Calculated properties

The etch step (*Si)2(*SiH)SiBr + HF(g) → (*Si)2SiBrF + *SiH2 (HF breaking the Si-Si dimer bond) on Si(100)-2×1 with the dangling bond of every dimer atom saturated by one H (lateral cell size: 1.18 nm²) was studied in HSE06-D3(BJ)//r2SCAN+rVV10 (remark: not checked against measurements), where its adsorption energy ΔE_ads of the unreacted species (more negative = more strongly bound) equals -0.29 eV and its reaction energy from separated reactants to product equals -1.03 eV.
Within r2SCAN+rVV10, the reaction N2(g) → N2* (addition to dangling bonds; one N atom bonds to each site) at two neighbouring top atoms (bare Si and bare Si) on 4H-SiC (0001) surface with the remaining sites H-covered (0.98 nm² simulation cell) (remark: not checked against measurements; its electronic state is in doubt) is found to have an E_ads of the unreacted molecule (negative = bound) of -0.08 eV and a reaction energy relative to the separated reactants of -0.63 eV.